α-cristobalite SiO2(101) surface with 4.9 single silanol groups/nm², reaction Sn-O-H* + ZnEt2 → Sn-O-ZnEt* + C2H6 (next cycle's ligand exchange; following O-H* + SnCl4 → O-SnCl3* + HCl and then O-SnCl3* + H2O → O-SnCl2(OH)* + HCl and then O-SnCl2(OH)* + H2O → O-SnCl(OH)2* + HCl and then O-SnCl(OH)2* + H2O → O-Sn(OH)3* + HCl; the grafted Sn is bonded to one O and one OH of the surface), in-plane supercell area of 1.63 nm²
functional: r2SCAN+rVV10
remark: the starting surface has a lower form
saddle-point distance R(H···C) of the bond formed in the reaction: 1.42 Å
saddle-point distance R(Zn···O) of the bond formed in the reaction: 2.63 Å
saddle-point distance R(O···H) of the bond broken in the reaction: 1.26 Å
saddle-point distance R(Zn···C) of the bond broken in the reaction: 2.10 Å
imaginary wavenumber of the transition state (lower limit): 1135 cm⁻¹